{"formula": "SnTa2CGe2", "sg": "I-4m2", "xc": "r2SCAN+rVV10", "calculated band gap [eV]": 0.00}
{"formula": "Zn2Sc3AlO8", "sg": "R-3m", "case": "+2% biaxial strain in the (0001) plane, other dimensions held", "xc": "PBEsol", "energy relative to the unstrained structure [meV atom⁻¹]": 10.15, "half-trace of the in-plane stress tensor (compression negative) [GPa]": 7.323}
{"formula": "Zr4Co7Ge6", "sg": "Im-3m", "xc": "r2SCAN", "volume per atom [Å^3/atom]": 14.1}
{"formula": "2H-SnS2", "case": "-0.8% biaxial strain in the (0001) plane", "xc": "PBE+D3(BJ)", "lattice parameter a [Å]": 3.638, "c-axis length [Å]": 5.840, "mass density [g/cm^3]": 4.536, "⟨dNN⟩ [Å]": 2.574, "minimum distance from Sn to its nearest neighbors [Å]": 2.574, "longest Sn–neighbour distance in the first coordination sphere [Å]": 2.574, "measured": "unstrained SnS2 (CdI2 type, P-3m1): a = 3.646, c = 5.88 Å; unstrained SnS2 (hexagonal, P-3m1): density = 4.51 g/cm³"}
{"formula": "Ti3Mo3Al2C4", "sg": "P3m1", "case": "-1% biaxial strain in the (10-10) plane", "xc": "PBE", "near-Fermi-level density of states (DOS, window half-width ≈ 0.4 eV) [states/eV per atom]": 0.433, "energy relative to the unstrained structure [meV atom⁻¹]": 3.133, "half-trace of the in-plane stress tensor (compression negative) [GPa]": -4.015}
{"formula": "ordered Sb2Se1.5Te1.5", "sg": "Pmn21", "case": "+1% biaxial strain in the (010) plane", "xc": "LDA", "remark": "doubtful: the gap is so narrow that the bands may be inverted", "electron effective mass [mₑ]": 0.16}
{"formula": "Mg2Zn2S3Se", "sg": "P3m1", "xc": "PBEsol", "formation energy [eV/atom]": -1.07}
{"formula": "Ga2AlPAs2", "sg": "I-4m2", "case": "+2% biaxial strain in the (001) plane", "xc": "GFN1-xTB (tight binding)", "volume per atom [Å^3/atom]": 23.1}
{"formula": "ScMo2Cr", "sg": "P2/m", "xc": "PBE", "formation energy [eV/atom]": 0.23}
{"formula": "ordered Ga0.5Al0.5N", "sg": "P2/m", "xc": "PBEsol", "configurational energy (Pm ordering taken as zero) [meV atom⁻¹]": 2.818}
{"formula": "CdHg2ZnTe4", "sg": "Pmm2", "case": "+2.4% uniaxial strain along [001]", "xc": "PBE", "volume per atom [Å^3/atom]": 35.0}
{"formula": "Ag2Ni3Sn2", "sg": "C2/m", "xc": "PBE", "near-Fermi-level density of states (DOS, window half-width ≈ 0.2 eV) [states/eV per atom]": 0.635}
{"formula": "Ag2Cu3NiSn2", "sg": "Pm", "xc": "WC", "calculated band gap [eV]": 0.00}
{"formula": "Pb2BiNbO6", "sg": "P4/mmm", "case": "at 6 GPa", "xc": "r2SCAN", "near-Fermi-level density of states (DOS, window half-width ≈ 0.2 eV) [states/eV per atom]": 0.205}
{"formula": "ordered K0.5Rb0.5YCdAs2", "sg": "Cm", "case": "+1.5% biaxial strain in the (001) plane", "xc": "PET-OMAD-S+D3(BJ) (machine-learned potential)", "volume per atom [Å^3/atom]": 25.6}
{"formula": "GaSb", "sg": "Pa-3", "xc": "PBEsol", "volume per atom [Å^3/atom]": 26.0}